At the GW (G0W0 from PBEsol) level, Ga₂S₂Te (Cc) (uniaxial strain ∥ [100]: -1.5%) shows a theoretical band gap of 2.75 eV.
According to r²SCAN, NaZrAsO₅ (C2/c) (remark: doubtful) has a hole mass (harmonic mean over directions) of 0.845 m_e.
According to MACE-MPA-0 (machine-learned potential), CaZn₂O₃ (Immm) has a volume of 12.0 Å³ per atom.
At the r²SCAN level, MgZrAu₂ (P6₃/mmc) shows a volume of 19.2 Å³ per atom.